DFT results

With DFT (PBEsol), we obtain for NaAuBaTeSe [#3] a m_e* of 0.46 m0.
With DFT (PBEsol), we obtain for CsKBr2 [#166] a m_e* of 0.37 m0.
With HSE06+D3(BJ), we obtain for La4Te3SeCl4 [#42] (remark: doubtful) a m_e* of 0.64 m0.
Calculations on ScInAl2N4 [#115] with LMBJ yield a m_e* of 0.37 m0.
Calculations on LiNaAl2S4 [#82] with DFT (PBEsol) yield a m_e* of 0.58 m0.
Calculations on RbLiCl2 [#129] with r2SCAN meta-GGA yield a m_e* of 0.44 m0.
With DFT (PBEsol), we obtain for CaCdHgF6 [Imm2] a m_e* of 0.47 m0.
Calculations on ScYSe3 [#11] with r2SCAN meta-GGA (remark: doubtful) yield a m_e* of 0.88 m0.
Calculations on Li4BaAs2 [R-3m] with DFT (PBEsol) yield a m_e* of 0.39 m0.
Calculations on SrCaN12 [#22] with rev-vdW-DF2 yield a m_e* of 0.82 m0.
Calculations on Cs2Li2ThO4 [#12] with DFT (PBEsol) yield a m_e* of 0.61 m0.
With r2SCAN meta-GGA, we obtain for AgCuCdSnS4 [I-4] a m_e* of 0.08 m0.